clean (110) surface of RuAl, Ru atom (bonded to 6 C, and to 2 Ru and 2 Al of the surface) of intact adsorbed RuCp2, areal coverage of 1.00 per square nanometer by RPBE ΔSCF on r2SCAN+rVV10 geometries (remark: its lab check passed, but had no case like this; partly dissociated, with a bond stretched by over 18%; at best metastable, as a reacted form is lower; less sure for a transition metal in a compound) → Ru 3d5/2 CLS relative to the substrate component 0.96 eV